| formula | space group | case | method | remark | result |
|---|---|---|---|---|---|
| isolated neutral Ar–Nb diatomic system | - | lowest electronic state found, positive if the Nb end is positive | scalar-relativistic r2SCAN | - | dipole moment μ at an interatomic distance of 0.25 Å 1.03 D; dipole moment μ at an interatomic distance of 0.3 Å -0.21 D; dipole moment μ at an interatomic distance of 0.35 Å -0.17 D; dipole moment μ at an interatomic distance of 0.4 Å -0.67 D; dipole moment μ at an interatomic distance of 0.45 Å -0.68 D; dipole moment μ at an interatomic distance of 0.5 Å 0.14 D |
| a-SiO2 (4.1 OH/nm²) | - | reaction O-[C4H12NSi]* + WCl5 → O-WCl4* + [C4H12NSi]Cl at a full inhibitor layer of bis(dimethylamino)dimethylsilane (bound by SiMe2(NMe2)2 + H* → SiC4H12N* + C2H7N; 2.1 per nm²), 1.45 nm² cell | optB88-vdW//r2SCAN+rVV10 | not checked against measurements; one patch of a glass that a learned potential made; the slab has a lower form | TS energy relative to separated reactants 1.63 eV; activation barrier relative to the adsorbed state 2.76 eV; ΔEr for forming the adsorbed products from the non-interacting reactants 0.08 eV; reaction energy from the separated reactants to the separated products 0.28 eV |
| Al2SiO5 on GaN(0001) | - | mean line of the regular Al atoms inside the amorphous Al2SiO5 in a stack | PBEsol on HSE06 geometries | one small model of the interface; the frozen core made Al's shifts 12% off in test molecules | 1σ site-to-site variation in initial-state ΔBE(Al 2p) 0.35 eV |
| Sb_Sn point defect in suspended monolayer SnO | - | - | HSE06 | a further charge may be stable | ground-state charge for electron chemical potential at midgap 1 e; maximum stable defect charge q_max 1 e; minimum stable defect charge q_min -2 e |
| alpha-alumina | R-3c | Li on the Al site, charge -2, no free-carrier scattering, averaged over directions | HSE06 (partly with r2SCAN force constants) + T-matrix and Boltzmann transport | the same calculation in r2SCAN missed its lab check on dopants that give free carriers; the defect's scattering is probably a little low | 300 K lattice thermal conductivity at a defect density of 1E17 cm-3 37.3 W/(m·K); lattice component of the thermal conductivity at 300 K with 1 × 10¹⁸ defects per cm³ 37.3 W/(m·K); phononic thermal conductivity at 300 K with 1 × 10¹⁹ defects per cubic centimetre 36.8 W/(m·K); phonon thermal conductivity at 300 K and a defect density of 1 × 10²⁰ cm⁻³ 33.4 W/(m·K); kL (300 K, defect conc. 1e21 cm⁻³) 22.7 W/(m·K) |
| Sb_1 on clean AlN(10-10) | - | unreacted with the surface | r2SCAN+rVV10 | this method missed its lab check | adatom binding energy Eb, free-atom reference (positive = bound) 2.31 eV |
| the reaction cyclo[C(CHCH3)CHCHCHCH]* → cyclo[C(CHCH2)CHCHCHCH]* + H* on Ru(10-11) | - | - | RPBE//rev-vdW-DF2 | not checked against measurements | ΔE of reaction with adsorbates at infinite separation -0.25 eV |
| W substituting for Co at the Σ11 (113)[1-10] symmetric tilt grain boundary in fluorite CoSi2 | - | one solute atom per 0.94 nm² | r²SCAN | not checked against measurements; the fracture surfaces are metastable; the host has moments that may be an artifact | ΔW_sep per solute atom (Rice-Wang), solute at the most stable site of either fracture surface, negative for embrittlement -0.15 eV; work of separation with solute minus that without, per area (solute at the most stable site of either fracture surface) -0.03 J m⁻²; ΔE_seg,surf vs substitutional site in bulk CoSi2, most stable site on either fracture surface, negative if bound -2.03 eV |
| polar orthorhombic HfO2 (space group 29) with cation-site Co at 6.25% and compensating O vacancies on 3.12% of the O sublattice | - | stress-free, one quasi-random Hf30Co2O62 cell, uniform polarization reversal through the tetragonal structure | HSE06 on r2SCAN+rVV10 geometries | not checked against measurements | ferroelectric switching barrier 51.1 meV per formula unit |
| elementary step *AlCl + *H → *Al + *HCl over W(110) | - | - | harmonic transition-state theory on RPBE//rev-vdW-DF2 | - | 200 °C forward rate constant per site at unit coverages, log10(k/s⁻¹) -12.3; 300 °C forward rate constant per site at unit coverages, log10(k/s⁻¹) -7.8; 400 °C forward rate constant per site at unit coverages, log10(k/s⁻¹) -4.7; log10 of the reverse reaction rate per site in s⁻¹ at unit coverages and 300 °C 12.8 |
| 3C-silicon carbide | - | interstitial Ar | DD-RSH-CAM | the carriers may be the host's own; a lower state may be missing; this method missed its lab check on levels | ZPL energy for hole capture by the +1 charge state 1.56 eV; reorganisation energy λ for hole capture by a centre of charge +1 0.28 eV; mean phonon energy ħω for hole capture at q = +1 90 meV; lower bound on the HR factor for hole capture at charge +1 3.1; classical barrier height Eb for nonradiative h⁺ capture at q = +1 1.46 eV; emission peak energy for radiative hole capture in charge state +1 1.28 eV |
| amorphous mixed oxide of indium, gallium and zinc in the atomic proportions 3:1:2 | - | 12 Ga atoms, defect-free, quenched sample 4 | r²SCAN | not checked against measurements; a learned potential made the glass | average initial-state chemical shift in Ga 1s binding energy for the 9 sites that are 4-fold coordinated by oxygen, referenced to the mean over all gallium sites -0.01 eV; average initial-state chemical shift in Ga 1s binding energy for the 3 sites that are 5-fold coordinated by oxygen, referenced to the mean over all gallium sites 0.04 eV |
| gaseous GaF(NH2) | - | name: amidofluorogallium | ωB97M-V//ωB97X-D3(BJ) | not checked against measurements | VIE 9.13 eV; adiabatic ionisation energy 7.84 eV; electron affinity at the fixed neutral geometry 1.65 eV; adiabatic EA 2.12 eV; negative-ion vertical detachment energy 2.49 eV |
| the gas-phase ion-pair formation e⁻ + GeMe2Et → GeMe2⁻ + C2H5⁺ + e⁻ | - | - | CCSD(T)//ωB97X-D3(BJ) | not checked against measurements | thermochemical reaction threshold ΔE(0 K) 9.47 eV |
| gas-phase ion-pair formation e⁻ + BMe3 → BMe2⁺ + CH3⁻ + e⁻ | - | - | PBE0-D3(BJ)//ωB97X-D3(BJ) | not checked against measurements | thermochemical reaction threshold ΔE(0 K) 10.44 eV |
| atomic H adsorbed on Mo(110) precovered with 11.4 H per nm² | - | 1.75 nm² cell | r2SCAN+rVV10//rev-vdW-DF2 | the same calculation in rev-vdW-DF2 missed its lab check on clean surfaces | formation energy E_f with respect to gaseous H2 -0.84 eV |
| IrAl | Pm-3m | slip by 1/2[11-1] on (112) | LDA on r2SCAN geometries | not checked against measurements | generalised stacking fault energy at complete slip, with relaxation restricted to the normal direction 1624 mJ/m² |
| zinc-blende indium arsenide | - | Be on the In site, charge -1, no free-carrier scattering, 1e20 defects/cm³ | PBEsol (partly with r2SCAN force constants) + T-matrix and Boltzmann transport | the same calculation in r2SCAN missed its lab check on dopants that give free carriers; the defect's scattering is probably a little low; the host's gap nearly or wholly closes in this functional | average inverse phonon lifetime due to defects at 0.5 THz 0.11 ns⁻¹; average inverse phonon lifetime due to defects at 1 THz 3.2 ns⁻¹; average inverse phonon lifetime due to defects at 1.5 THz 41 ns⁻¹; average inverse phonon lifetime due to defects at 2 THz 57 ns⁻¹ |
| amorphous In2O3 (a-In2O3) | - | O atom (bonded to 4 In; 3.28 Å from the defect) at interstitial H (charge -1; as a hydroxyl; nearest metals In at 2.6 Å, In at 2.7 Å, In at 2.7 Å, In at 2.8 Å and In at 2.9 Å) | r²SCAN | such values missed their lab check; a learned potential made the glass; it may ionize in a larger cell; metals trap two of the electrons, and in HSE06 such forms are almost never as stable as charge +1 | ¹⁷O quadrupole coupling C_Q (eQV_zz/h) 1.60 MHz; asymmetry ηQ of the quadrupole coupling tensor 0.60 |
| nickel monoaluminide | Pm-3m | ledge along [1-10] on the (110)-oriented surface, unreconstructed, one layer high | LDA on rescaled PBEsol geometries | the same calculation in r2SCAN+rVV10 missed its lab check | ratio of this step's formation energy per unit length to that of the step along [001] 1.17; isolated-step energy per unit length (extrapolated from terrace widths of 5.7 to 14.3 Å) 107.6 meV/Å |
| gas-phase EI fragmentation VOCl3 + e⁻ → [VOCl2]⁺ + Cl + 2e⁻ | - | - | r2SCAN-D4//ωB97X-D3(BJ) | not checked against measurements | thermochemical reaction threshold ΔE(0 K) 13.24 eV |
| chlorine substituting for oxygen in amorphous indium zinc oxide with In:Zn = 2:1 | - | at an O site originally bonded to Zn at 2.07 Å, Zn at 2.10 Å, In at 2.17 Å, In at 2.32 Å | HSE06 | a learned potential made the glass; not checked against measurements; one site in one model | reaction energy for filling the oxygen vacancy with ½Cl2 (charge state +2 → +1, Fermi level at the CBM, negative if favorable) -1.65 eV |
| Hf substituting for Al at the 180° domain wall on (10-10) in wurtzite AlN | - | the zigzag inversion boundary IDB*, at -2% biaxial strain across the polar axis, charge +1, one defect per 92 Å² of wall | r2SCAN+rVV10 | - | distance from Hf to its nearest bonded neighbour at the lowest-energy domain-wall site 2.00 Å; Hf Bader charge at the energetically favoured wall site 2.32 e; minimum Hf bond length in the lower-energy domain 2.00 Å; Bader partial charge of the hafnium atom in its preferred domain 2.32 e |
| TaAs | I41md | free-standing 1.64 nm diameter [100] nanowire, 42 atoms per repeat, as Ta21As21, 300 K, current along the wire, by projection on atomic spheres | r²SCAN | partly reconstructed from the ideal cut; magnetic here, unlike the bulk, perhaps spuriously; functionals differ widely on its moments; its moments gain little, and may vanish with more k-points; the k-mesh may miscount a channel | fraction of the ballistic conductance carried by undercoordinated atoms 58.0 % |
| tungsten mononitride | Pm-3m | Al on the W site | optB86b-vdW on r2SCAN geometries | not checked against measurements | defect formation energy of dissolved Al, chemical potentials fixed by bulk Al and bulk W 0.65 eV |
| free-standing (101) slab of polar orthorhombic (Pca21) ZrO2 with 8 cation layers | - | polar axis c, with 3 × (O replaced by NH) on each face per 37 Å² cell, faces named by its polarization as cut | one-shot HSE06 on r2SCAN+rVV10 orbitals and geometries | not checked against measurements; the film left that phase as it relaxed, and what it became depends on the search; sensitive to the arrangement of H; the k-mesh can miss a band edge | IP of the P+ surface 5.24 eV; ionisation energy at the polarisation's negative face 5.24 eV; electron affinity (positive polarization face) 0.81 eV; Eea (negatively polarised face) 0.81 eV; calculated electronic band gap (counting any surface states) 4.4 eV |
| the gas-phase reaction Al(MeCp)(CH3)2 → Al(MeCp)(CH3) + CH3 | - | - | r2SCAN+rVV10//PBE0-D3(BJ) | not checked against measurements | ΔHr(T = 298 K) 297.1 kJ/mol |
| wurtzite AlN with Mg on 25% of the cation sites and Ta on 12.5% of the cation sites | - | stress-free, one quasi-random Al30Mg12Ta6N48 cell, single domain | LDA | not checked against measurements | elastic stiffness constant C11 301 GPa; elastic stiffness constant C12 134 GPa; elastic stiffness constant C13 118 GPa; elastic stiffness constant C33 216 GPa; elastic stiffness constant C44 90 GPa |
| elementary step SiH2N(CH3)2* + * → SiHN(CH3)2* + H* on NbSi2(10-12) with Si termination | - | - | optB88-vdW//rev-vdW-DF2 | not checked against measurements | ΔE of reaction with adsorbates at infinite separation -0.05 eV |
| an O vacancy holding one H in amorphous InGaZnO4 of low density (5.24 g/cm³) | - | charge -1, with H bonded to Ga at 1.52 Å, Zn at 1.94 Å, and 2.05 Å from the nearest O | r²SCAN | a learned potential made the glass; this method's wavenumbers just missed their lab check | highest harmonic wavenumber of H 2179 cm-1; QB(H) -0.41 e |
| an adlayer of dmbd on Al-terminated RuAl(100) | - | 1.61 nm² cell, dmbd: 2,3-dimethylbutadiene | optB88-vdW//rev-vdW-DF2 | not checked against measurements | average E_ads at 0.6 adsorbates/nm², negative for exothermic adsorption -2.09 eV; average E_ads at 1.2 adsorbates/nm², negative for exothermic adsorption -2.14 eV; average E_ads at 1.9 adsorbates/nm², negative for exothermic adsorption -2.07 eV; average E_ads at 2.5 adsorbates/nm², negative for exothermic adsorption -1.95 eV |
| SnO2 (P42/mnm) with Cl on 3.12% of the O sites (1.7×10²¹ cm⁻³) | - | periodic array of neutral dopants, at the undoped r2SCAN lattice, site symmetry mm2, no spin-orbit coupling | LAK on r2SCAN geometries | the same calculation in HSE06 missed its lab check; another form is close in energy, and other methods may prefer it | absorption-edge blueshift of the pristine host in the rigid-band approximation (RBA) at equivalent electron doping 1.776 eV; optical effective mass m*_opt from rigidly filling the undoped host's conduction band with as many electrons 0.454 m_0; unscreened plasma energy of the undoped host in the rigid-band approximation at the same electron concentration 2.29 eV |